Computed values

- InN(0001) surface with spectator H adatoms away from the reaction site, reaction C2H5* → C2H5(g) (desorption of a radical) at a surface In atom, H on three top atoms in four, a neighbouring In bears H, 1.30 nm² cell: r2SCAN+rVV10 length of the In-C bond before it breaks 2.20 Å